Computed values

Hf2ZrTiN4 [P2/m] | PBEsol | lattice constant a 5.445 Å | unit-cell parameter b 3.153 Å | c 5.450 Å
MoTaSe4 [P-6m2], S at the Se position (next to 3 Mo), 1 in 16 | PET-OMat-S (machine-learned potential) (remark: doubtful: it includes the strain energy of another functional's geometry) | ΔE_sub -0.2 eV
Mg4AsBr3Cl2 [P-62m] | r²SCAN | lattice constant a 7.495 Å | c 5.431 Å
CuCo [P-6m2] | EAM (force field) | lowest zone-centre optic mode frequency (negative when imaginary) 118.1 cm-1
orthorhombic BaCl2 [Pnma], neutral Cl vacancy (12-fold site), 24-atom cell, Cl-rich | MACE-MPA-0 (machine-learned potential) | defect formation enthalpy ΔHf 3.8 eV
HgGeSb2 [R3m], (11-20) surface, 6.7 Å film | PBEsol | mean nearest-neighbour (NN) spacing 2.650 Å | vertical distance between the film's topmost and bottommost nuclei 5.301 Å | minimum interatomic distance 2.538 Å
CaNiH3 [Pm-3m], Sr substituting for Ca, 1 in 8 | SevenNet-0 (machine-learned potential) | ΔE_sub 0.5 eV
NbSiC2 [P3m1], neutral C-on-Si antisite, 36-atom cell, from the pure elements | MACE-MPA-0 (machine-learned potential) | defect formation enthalpy ΔHf 4.1 eV